Simulation summary

GGA-PBEsol run on YNi₂GeSb (I4mm, no. 107) finished: volume = 17 Å³/atom
HISS run on MgCd₆Se₆Te (R3m, no. 160) finished: computed band gap = 1.8 eV